Calculated properties

When δ-Y2S3 (P21/m) is calculated with Boltzmann equation in the hybrid HSE06, the coherence fraction κ_C/κ_L at room temperature (HSE06, BTE) is 10.47 %, the HSE06 anisotropy ratio (max/min) of the lattice thermal conductivity at room temperature is 1.82, the smallest eigenvalue of the HSE06 κ_l tensor at room temperature is 2.27 W m⁻¹ K⁻¹, the mean fractional phonon linewidth ⟨Γ/ω⟩ at room temperature from HSE06 is 1.8 % and the average κ_L at room temperature (HSE06, BTE) is 3.05 W m⁻¹ K⁻¹.